crystal & symmetry & theory & lowest optical phonon frequency at Γ (imaginary shown as negative) [cm⁻¹] \\
\hline
tetragonal PtZrY & P4/nmm, no. 129 & HSE06 & 68.45 \\
cubic AgPtZrMg & F-43m, no. 216 & HSE06 & 65.94 \\
orthorhombic Ni2Pt & Cmcm, no. 63 & r²SCAN & 104.3 \\
orthorhombic MoTi3CN3 & Pmm2, no. 25 & PBEsol & 127.1 \\